Computed values

compound, symmetry, system, theory, result, experiment
ilmenite NiTiO3, R-3, +2% uniaxial strain along [0001], hybrid DFT (HSE06), maximum local spin moment 1.724 Bohr magnetons; total energy per atom referenced to zero strain 2.938 meV per atom; uniaxial stress (tension positive) 4.773 GPa, "unstrained NiTiO3 (R-3): ordered moment = 2.3 μB (for Ni, neutron diffraction)"
Ru3Ni3GeSi5, "P4mm, no. 99", -, hybrid DFT (HSE06), lowest zone-centre optic mode frequency (negative when imaginary) 61.96 cm-1, -
Ru3Si, "Fm-3m, no. 225", -, DFT (r2SCAN), total magnetic moment per atom 0.78 μB per atom, -
CsInHgSe2, "Cmme, no. 67", -, LDA+SOC, E_form -0.44 eV atom⁻¹, -